Simulation summary

InGaZnO₄ with an amorphous structure, Ga atom (bonded to 4 O; 3.22 Å from the defect) at interstitial H (charge -1; as H on metal; nearest metals Ga at 1.7 Å, Zn at 1.7 Å, Zn at 2.8 Å, Ga at 3.1 Å and Zn at 3.2 Å) by r2SCAN meta-GGA (remark: not checked against measurements; a learned potential made the glass; usually not the lowest form at this charge; without the cell's charged background, about 0.2 eV higher per unit of positive charge; with the core hole its sign may differ) => Ga 1s BE shift (initial state only) vs. mean Ga BE of the defect-free film -0.18 eV, initial-state Ga 1s core-level shift (CLS) from the same atom's binding energy in the pristine structure -0.01 eV